Simulation summary

Formula	Space group	Method	Remark	Hole mass (harmonic mean over directions) [m_e]
AgSrAsS$_{4}$	I$\bar{4}$	GGA-PBEsol	doubtful: it relaxed to a cell whose proportions differ from the given one's by over 8%	5.022